Computed values

* beta-lutetium pyrosilicate: PBE mean nearest-neighbour (NN) distance of lutetium for a coordination number of 6 2.249 Å